Task: estimate the r2SCAN meta-GGA result for MgZn2HgSe2Te2 (#6).
Answer: transverse speed of sound in a polycrystal 1.841 km/s and elastic Debye temperature 201.9 K

Q: What does DFT (PBEsol) give for CdSbO2Cl (#11)?
A: The transverse speed of sound in a polycrystal is 1.850 km/s and the elastic Debye temperature is 237.3 K.

Q: What does SevenNet-l3i5 (machine-learned potential) give for Zr8C2SO (#12)?
A: The transverse speed of sound in a polycrystal is 2.806 km/s and the elastic Debye temperature is 358.3 K.

Q: What does DFT (PBEsol) give for InAl4P4As (#44)?
A: The transverse speed of sound in a polycrystal is 3.563 km/s and the elastic Debye temperature is 423.0 K.

Q: What does r2SCAN meta-GGA give for Mn3Rh2Pt (#164)?
A: The transverse speed of sound in a polycrystal is 2.762 km/s and the elastic Debye temperature is 379.1 K.

Task: estimate the PET-OMAD-S (machine-learned potential) result for Ga6NSbP2As2 (Pm).
Answer: transverse speed of sound in a polycrystal 2.717 km/s and elastic Debye temperature 329.4 K

Task: estimate the MACE-MPA-0 (machine-learned potential) result for Hf2TaZr3GaBi2 (#38).
Answer: transverse speed of sound in a polycrystal 2.152 km/s and elastic Debye temperature 255.9 K

Task: estimate the DFT (PBEsol) result for HfTi2C (#65).
Answer: transverse speed of sound in a polycrystal 3.042 km/s and elastic Debye temperature 407.3 K